Q: What does HISS give for F on O's site in amorphous In-Ga-Zn oxide (In:Ga:Zn = 1:1:4) (at an O site originally bonded to Zn at 1.91 Å, Zn at 1.95 Å, Zn at 1.96 Å, In at 2.18 Å, Fermi level at the conduction band minimum, against ½F2 and ½O2) (remark: a learned potential made the glass; not checked against measurements; one site in one model; includes a lasting rearrangement of the glass)?
A: The E^f (q = -1) is 0.86 eV.

Q: What does r²SCAN ΔSCF give for S on O's site in monoclinic HfO2 in P21/c (charge 0, on the O site with 3 Hf at 2.04 to 2.14 Å, atom: O with 4 Hf at 2.08 to 2.26 Å, 4.3 Å from the defect) (remark: such values missed their lab check)?
A: The O 1s BE shift referenced to the same crystallographic site in the pristine host is 0.29 eV, the O 1s core-level binding energy shift relative to the average over O sites in the perfect crystal is 0.54 eV, the O 1s initial-state CLS vs. the equivalent site in defect-free bulk is 0.26 eV and the final-state relaxation contribution to the O 1s BE shift from the perfect-lattice value at the same site is 0.03 eV.

Q: What does r²SCAN on HSE06 geometries give for O at an interstitial site adjacent to substitutional In in Si-I (charge 0, spin 1/2, about Cs symmetry, nucleus: Si with 4 Si at 2.35 to 2.36 Å, 7.47 Å from the atom with the most spin) (remark: the isotropic part lacks core polarization)?
A: The isotropic part of the ²⁹Si hyperfine tensor is -25.2 MHz and the ²⁹Si anisotropic hyperfine parameter b (with A∥ = a + 2b) is -3.58 MHz.

Q: What does r²SCAN+rVV10 give for a Ru atom (bonded to 6 C, and to 2 Si and 2 Ti of the surface) of intact adsorbed RuCp2 on pristine (001) facet of C54-type TiSi₂ (coverage = 0.64/nm2) (remark: the thin slab distorts; the surface is metastable, as it has a lower form; partly dissociated, with a bond stretched by over 18%)?
A: The height along the surface normal, measured from the adsorbate-free slab's topmost heavy atom is 1.8 angstrom.

Q: What does detailed balance with unit sticking on rev-vdW-DF2 give for MoO2Br2 adsorbed on Mo(111) (remark: this method missed its lab check on binding energies)?
A: The log10 of the desorption rate constant in s⁻¹ at 200 °C is -49.7, the log10 of the desorption rate constant in s⁻¹ at 300 °C is -37.8 and the log10 of the desorption rate constant in s⁻¹ at 400 °C is -29.6.

Q: What does r2SCAN give for a vacancy of O next to interstitial H in monoclinic ZrO2 in P21/c (charge -1, at a 4-fold site of O, C1 symmetry, local vibrational mode: the highest of 2) (remark: the structure may be metastable in r2SCAN)?
A: The fraction of the mode's kinetic energy localized on the defect's H atom is 0.98.

Task: estimate the scalar-relativistic LDA result for a free pair of neutral rubidium and tin atoms (lowest-lying state found, unrestricted orbitals) (remark: unlike r2SCAN's).
Answer: number of unpaired electrons (nα − nβ) at r = 0.7 Å 1

Task: estimate the HSE06 on r²SCAN geometries result for an In atom (bonded to 5 O; 3.69 Å from the defect) at interstitial H (charge -1; as H on metal; nearest metals In at 1.8 Å, In at 2.0 Å, In at 2.2 Å, In at 3.0 Å and In at 3.4 Å) in glassy In₂O₃ (remark: such values missed their lab check, which had only other elements; a learned potential made the glass; usually not the lowest form at this charge; includes a lasting rearrangement of the glass).
Answer: C_Q (e²qQ/h) of ¹¹⁵In -136 MHz

Task: estimate the r2SCAN result for a Ga atom (neighbours O at 1.83, 1.84 and 1.92 Å; H at 1.55 Å; nearest metal Ga at 3.03 Å; 1.55 Å from the defect) at an O vacancy holding one H (charge 0; as H on metal; the missing O was bonded to 3 Ga; nearest metals Ga at 1.9 Å, Ga at 1.9 Å, Ga at 2.0 Å, Ga at 3.6 Å and Zn at 3.7 Å) in amorphous Ga-Zn oxide (Ga:Zn = 5:1) (remark: a learned potential made the glass; this form is never the stable one in HSE06).
Answer: integrated s spin density within the atom's PAW sphere 0.010 electrons, l = 1 projected spin population in the atom's PAW augmentation sphere 0.014 electrons and d spin density integrated over the atom's PAW sphere 0.007 electrons

Task: estimate the RPBE//rev-vdW-DF2 result for the surface dissociation step CH₃CH* + * → CH₂CH* + H* on Al/Rh-terminated RhAl(110) (remark: not checked against measurements).
Answer: reaction energy relative to isolated adsorbed species, without coadsorbate interactions -0.18 eV

Q: What does harmonic transition-state theory on rev-vdW-DF2 give for the decomposition of adsorbed SiBr₃N(CH₃)₂ to adsorbed SiBr₂N(CH₃)₂ and adsorbed Br on silicon-terminated TiSi(210) (indexed with b < c < a) (remark: this method missed its lab check on barriers; the saddle is mainly another motion than the bond's breaking)?
A: The decadic logarithm of the forward rate coefficient in s⁻¹ at 200 °C is 8.4, the decadic logarithm of the forward rate coefficient in s⁻¹ at 300 °C is 8.9, the decadic logarithm of the forward rate coefficient in s⁻¹ at 400 °C is 9.2, the log10 of the site-normalized backward rate constant in s⁻¹ at unit coverages, 300 °C is -6.7 and the base-10 logarithm of the reactive sticking coefficient at 300 °C is -0.6.

Task: estimate the harmonic transition-state theory on rev-vdW-DF2 result for the elementary step SiF₂* + * → SiF* + F* on Ir(211) (remark: this method missed its lab check on barriers).
Answer: decadic logarithm of the forward rate coefficient in s⁻¹ at 200 °C 3.9, decadic logarithm of the forward rate coefficient in s⁻¹ at 300 °C 5.4, decadic logarithm of the forward rate coefficient in s⁻¹ at 400 °C 6.5, log10 of the site-normalized backward rate constant in s⁻¹ at unit coverages, 300 °C 6.1 and base-10 logarithm of the reactive sticking coefficient at 300 °C 0.0

Task: estimate the transition-state theory on r²SCAN+rVV10 result for the reaction N-H* + Hf(OtBu)4 → N-Hf(OtBu)3* + tBuOH (Hf(OtBu)4 = tetrakis(tert-butoxo)hafnium) at a full inhibitor layer of acetylacetone (enol) (bound by Hacac + NH2* → C5H7O2* + NH3; 3.4 per nm²), less one molecule per cell, on amorphous Si₃N₄ surface with 4.3 NH₂ nm⁻² and 4.3 NH nm⁻² (1.16 nm² surface unit cell, gas-phase pressure of 10 Pa) (remark: not checked against measurements; a higher saddle may lie on the way; crowded by its periodic images; its edge-sharing tetrahedra may be unusually reactive; one patch of a glass that a learned potential made; the slab has a lower form; with estimated vibrations).
Answer: common logarithm of the net per-site reaction rate in s⁻¹ at 150 °C, competition from other reactions ignored -37.5, common logarithm of the net per-site reaction rate in s⁻¹ at 250 °C, competition from other reactions ignored -31.7 and common logarithm of the net per-site reaction rate in s⁻¹ at 350 °C, competition from other reactions ignored -27.7

Task: estimate the r²SCAN+rVV10 result for La,Nb-codoped polar orthorhombic HfO₂ (Pca2₁) with 6.25% La and 6.25% Nb on the cation sites ((001) film, in-plane biaxial strain -2%, a single quasi-random Hf₂₈La₂Nb₂O₆₄ configuration).
Answer: mean net Bader charge of La 2.14 e, mean net Bader charge of Hf 2.72 e, mean net Bader charge of Nb 2.88 e and mean net Bader charge of O -1.35 e

Task: estimate the r2SCAN result for the 12 O atoms (those within 4 Å of the defect) at interstitial H (charge -1; as H on metal; nearest metals Zn at 1.8 Å, In at 2.0 Å, Ga at 2.8 Å, Ga at 3.1 Å and In at 3.2 Å) in glassy InGaZnO₄ (remark: not checked against measurements; a learned potential made the glass; usually not the lowest form at this charge; without the cell's charged background, about 0.2 eV higher per unit of positive charge).
Answer: average initial-state O 1s BE shift vs. the same atoms in the defect-free cell 0.19 eV

Task: estimate the HSE06-D3(BJ)//r²SCAN+rVV10 result for the reaction O-H* + Hf(NMe2)4 → O-Hf(NMe2)3* + HNMe2 (Hf(NMe2)4 = tetrakis(dimethylamido)hafnium) at a full inhibitor layer of butanethiol (bound by BuSH + OH* → C4H9S* + H2O; 3.1 per nm²) on OH-terminated amorphous Ta₂O₅ (4.7 OH nm⁻²) (surface cell area 1.27 nm²) (remark: not checked against measurements; one patch of a glass that a learned potential made; the slab has a lower form).
Answer: E(adsorbed products) − E(separated reactants) -1.83 eV and ΔE_rxn (separated reactants → separated products) -1.54 eV